Computed values

When Mo$_{\mathrm{Ta}}$ in a sheet of Ta$_2$PtSe$_6$ (site fraction 1/6) is calculated with HSE06, the substitution energy is 1.70 eV.

When Mn$_2$SbVO$_6$ (P2$_1$/c) is calculated with PBEsol (remark: not the ground state; without LO-TO splitting), the highest zone-center phonon frequency is 581 cm-1.